Simulation summary

SrMgSe2 [P4/mmm], (110) surface, 14.8 Å film by HSE06@PBE -> computed energy band gap 1.84 eV
Na₂LiGaAs₂ [Cmce, no. 64], (110) facet, film thickness 9.2 Å by PBE+D3 -> ionization potential 3.87 eV
YSc₂InN₄ [I-4m2, no. 119] by PBEsol -> a 4.628 angstrom, c lattice constant 9.241 angstrom, density ρ 5.867 g/cm³, avg. NN distance r_NN 2.241 angstrom, minimum interatomic distance 2.199 angstrom
La3ThZn2 [Fmm2] by PET-MAD-S 1.6 (machine-learned potential) (remark: doubtful: it relaxed to a cell whose proportions differ from the given one's by over 8%) -> θ_D^el 127.4 K